First-principles data

Q: What does DFT (r2SCAN) give for orthorhombic InRhCa in Pnma?
A: The magnetic moment per atom is 0.00 μB/atom.

Task: estimate the the study of doping limits (r2SCAN, against HSE06's band edges) result for tetragonal AlHg₂CuSe₄ in I4̄.
Answer: p-type dopability limit above the valence band edge 0.25 eV and n-type doping limit (E_CBM − E_F) -0.15 eV

Q: What does DFT (r2SCAN) give for tetragonal Zn₂Mg₆Ca in P4/mmm?
A: The G-modulus is 16 GPa and the Young's modulus of elasticity is 43 GPa.

Q: What does RPBE give for the (10-17) surface of Ti2W2C3 in R-3m (slab: large)?
A: The RPBE-calculated carbon adsorption energy ΔE_C* is 1.89 eV, the RPBE-calculated oxygen adsorption energy ΔE_O* is -1.18 eV and the RPBE adsorption energy difference E_ads(C) − E_ads(O) is 3.071 eV.

Q: What does DFT (r2SCAN) give for monoclinic Bi₅O₂S₅ in C2/m?
A: The mean atomic volume is 23.0 A^3/atom.

Q: What does r2SCAN+rVV10 give for CuGa3As2Te2 in C2?
A: The bulk elastic modulus is 64 GPa.

Q: What does DFT (r2SCAN) give for a neutral vacant carbon site in monoclinic V₃Ti₂C₄ in C2/m (C-rich limit)?
A: The defect formation energy is 1.11 eV.

Task: estimate the DFT (r2SCAN) result for Sr3Zn2Ga in C2/c.
Answer: mean atomic volume 31.1 A^3/atom